Simulation summary

crystal, symmetry, method, result
SrMg3Ag2, P6/mmm, r²SCAN, median-to-maximum ratio of the plasma frequencies along the three principal axes 0.74; fraction of incident solar radiation absorbed by a flat surface 21 %; daylight transmittance at a film thickness of 10 nm 41 %; LSPR quality factor −ε′/ε″ (λ = 350 nm) 1.11; reflectance R at λ = 350 nm 61 %; 350 nm reflectivity contrast between light polarizations 16 points
TaMoRe2, Fm-3m, r²SCAN, median-to-maximum ratio of the plasma frequencies along the three principal axes 1; fraction of incident solar radiation absorbed by a flat surface 35 %; daylight transmittance at a film thickness of 10 nm 24 %; LSPR quality factor −ε′/ε″ (λ = 633 nm) 0.27; reflectance R at λ = 633 nm 56 %; 633 nm reflectivity contrast between light polarizations 0 points
LiMg4InSi, P4/mmm, r²SCAN, median-to-maximum ratio of the plasma frequencies along the three principal axes 1; fraction of incident solar radiation absorbed by a flat surface 46 %; daylight transmittance at a film thickness of 10 nm 9 %; LSPR quality factor −ε′/ε″ (λ = 300 nm) 1.54; reflectance R at λ = 300 nm 74 %; 300 nm reflectivity contrast between light polarizations 2 points
BaPd2Al2, I4/mmm, r²SCAN, median-to-maximum ratio of the plasma frequencies along the three principal axes 1; fraction of incident solar radiation absorbed by a flat surface 30 %; daylight transmittance at a film thickness of 10 nm 51 %; LSPR quality factor −ε′/ε″ (λ = 633 nm) 1.25; reflectance R at λ = 633 nm 73 %; 633 nm reflectivity contrast between light polarizations 8 points